LiVO3 (R3c), gap: own, wavelength: 589, thickness: 500 | r²SCAN+rVV10 with independent particles and r²SCAN+rVV10's gap, at long wavelengths | independent-particle refractive index in the long-wavelength limit: 2.58 | Δn(ω→0) in the IPA: 0.381
MgCdGeSe4 (Pnma), gap: G0W0, wavelength: 589, thickness: 500 | r²SCAN with independent particles and G0W0's gap, at long wavelengths | independent-particle refractive index in the long-wavelength limit: 2.53 | Δn(ω→0) in the IPA: 0.142
SrSn4Ta4O15 (P-3m1), gap: G0W0, wavelength: 285, thickness: 500 | r²SCAN with independent particles and G0W0's gap, at long wavelengths | independent-particle refractive index in the long-wavelength limit: 2.19 | Δn(ω→0) in the IPA: 0.119
AsPSe$_3$ (P3, no. 143), gap: HSE06, wavelength: 589, thickness: 50 | r²SCAN with independent particles and HSE06's gap, at long wavelengths | independent-particle refractive index in the long-wavelength limit: 3.78 | Δn(ω→0) in the IPA: 0.355
KSr$_3$SnSb (Pmc2$_1$, no. 26), gap: G0W0, wavelength: 1064, thickness: 500 | r²SCAN+rVV10 with independent particles and G0W0's gap, at long wavelengths | independent-particle refractive index in the long-wavelength limit: 3.34 | Δn(ω→0) in the IPA: 0.025
Na$_3$TlF$_6$ (R3, no. 146), gap: own, wavelength: 589, thickness: 500 | r²SCAN with independent particles and r²SCAN's gap, at long wavelengths | independent-particle refractive index in the long-wavelength limit: 1.49 | Δn(ω→0) in the IPA: 0.007
K4MgMoN4 (I222), gap: HSE06, wavelength: 589, thickness: 500 | PBEsol with independent particles and HSE06's gap, at long wavelengths | independent-particle refractive index in the long-wavelength limit: 2.12 | Δn(ω→0) in the IPA: 0.213
Ba$_3$Ga$_2$N$_4$ (Pnna, no. 52), gap: HSE06, wavelength: 589, thickness: 500 | r²SCAN with independent particles and HSE06's gap, at long wavelengths | independent-particle refractive index in the long-wavelength limit: 2.45 | Δn(ω→0) in the IPA: 0.070
Hg$_2$B$_5$O$_9$Cl·H$_2$O (P1, no. 1), gap: HSE06, wavelength: 532, thickness: 500 | PBEsol with independent particles and HSE06's gap, at long wavelengths | independent-particle refractive index in the long-wavelength limit: 1.86 | Δn(ω→0) in the IPA: 0.113
CsBrF6 (R-3), gap: own, wavelength: 589, thickness: 500 | r²SCAN+rVV10 with independent particles and r²SCAN+rVV10's gap, at long wavelengths | independent-particle refractive index in the long-wavelength limit: 1.80 | Δn(ω→0) in the IPA: 0.003
NaAlO2 (Fd-3m), gap: own, wavelength: 800, thickness: 500 | r²SCAN with independent particles and r²SCAN's gap, at long wavelengths | independent-particle refractive index in the long-wavelength limit: 1.57 | Δn(ω→0) in the IPA: 0.000 [lab value: NaAlO2 (Pna21): refractive index = 1.566 (at 589 nm)]
KH4ClF4 (C2), gap: G0W0, wavelength: 157, thickness: 500 | r²SCAN+rVV10 with independent particles and G0W0's gap, at long wavelengths | independent-particle refractive index in the long-wavelength limit: 1.39 | Δn(ω→0) in the IPA: 0.074